Within DD-PBE0 on HSE06 geometries, an Y substitutional on Hf in monoclinic HfO2 (charge 0, spin 1/2, about C1 symmetry, nucleus: Hf with 7 O at 2.04 to 2.22 Å, 2.14 Å from the atom with the most spin, mean of 2 alike) (remark: a lower, rearranged state exists; the isotropic part lacks core polarization) is found to have a ¹⁷⁷Hf isotropic hyperfine parameter a_iso of -17.2 MHz and a dipolar ¹⁷⁷Hf hyperfine coupling constant T (A∥ = a_iso + 2T) of -0.69 MHz.